Simulation summary

LDA run on tetragonal Nb3 Ni8 Rh4 W1 (I4/mmm) finished: calculated VBM–CBM gap = 0.0 eV